* amorphous In-Zn-O with In:Zn = 1:5, O atom (bonded to 4 Zn; 2.74 Å from the defect) at interstitial H (charge -1; as H on metal; nearest metals Zn at 1.6 Å, Zn at 1.9 Å, Zn at 2.1 Å, Zn at 3.0 Å and Zn at 3.1 Å): HSE06 on r²SCAN geometries (remark: such values missed their lab check; a learned potential made the glass; usually not the lowest form at this charge; the sign means little, as η is near 1) ¹⁷O NMR quadrupolar coupling parameter C_Q 1.21 MHz
* adsorbate-free α-Al2O3(1-102), etch step CF3I(g) → CF3 (on 1 Al and 1 O) + I (on 2 Al) (CF3I breaking its C-I bond), lateral cell size: 1.22 nm²: r²SCAN+rVV10 (remark: not checked against measurements) ΔE_ads prior to reaction (< 0 when bound) -0.76 eV, reaction energy from separated reactants to product -2.03 eV
* excess Rh atom in non-crystalline La2Si2O7, EF at midgap: r²SCAN (remark: not checked against measurements; a learned potential made the glass) energetically favoured charge state 1 e
* SiO2/Si3N4 stack, N atom (bonded to 1 N at 1.51 Å and 2 Si at 1.72 to 1.82 Å; 2.6 Å from the defect's centre; 3.5 Å into the amorphous Si3N4 from the interface) at interstitial O (charge 0; 2.4 Å into the amorphous Si3N4 from the interface) in a stack: HSE06 ΔSCF (remark: atoms' shifts narrowly missed their lab check; one small model of the interface; atoms move off their sites) ΔBE (N 1s, same atom, with defect minus without) 0.86 eV